{"formula": "Fe2HfSi2", "sg": "Pbcm", "case": "-3% biaxial strain in the (100) plane", "xc": "MACE-MPA-0 (machine-learned potential)", "average volume per atom [Å^3/atom]": 12.2}